Simulation summary

| Crystal | System | Method | Remark | Energy released on adsorbing a free atom from vacuum (positive if exothermic) [eV] |
|---|---|---|---|---|
| adsorbed Al monomer on Si(100)-(2×1) with one H at each end of every surface dimer | including any reaction with the surface | r²SCAN+rVV10 | this method missed its lab check; it reacts with the surface, and a lower structure may well be missing | 1.24 |
| single Cu adatom on monolayer h-BN | unreacted with the surface | r²SCAN+rVV10 | this method missed its lab check | 0.57 |
| Al monomer on Cu(111) | unreacted with the surface | r²SCAN+rVV10 | this method missed its lab check | 3.33 |
| lone Ag ad-atom directly on InP(110), with no layer in between | unreacted with the surface | HSE06+D3(BJ)//r²SCAN+rVV10 | the same calculation in r2SCAN+rVV10 missed its lab check | 1.78 |
| a single Ta adatom on bare TiN(111), ending in Ti | unreacted with the surface | GGA-PBEsol | the same calculation in r2SCAN+rVV10 missed its lab check; includes a change of the slab's own moment; the slab's magnetism may be an artefact | 6.62 |
| single Ta adatom on monolayer WS2 | unreacted with the surface | rev-vdW-DF2 | the same calculation in r2SCAN+rVV10 missed its lab check | 2.24 |
| single Cu adatom on α-cristobalite SiO2(101) with 4.9 F per nm² | unreacted with the surface | HSE06+D3(BJ)//r²SCAN+rVV10 | the same calculation in r2SCAN+rVV10 missed its lab check | 0.22 |
| lone Ru ad-atom directly on RuAl(110), with no layer in between | unreacted with the surface | RPBE | the same calculation in r2SCAN+rVV10 missed its lab check | 4.56 |